{"compound": "N dangling bond (backed by three Ga) with added H near the interface of SiO2 on the polar faces of GaN", "system": "1.0 Å into the GaN from interface 2, the N face, (000-1), of GaN against SiO2", "method": "r²SCAN", "remark": "one site in one model; shallow levels aren't counted; a lower structure may be missing", "stable charge across the gap of GaN [e]": 0.00}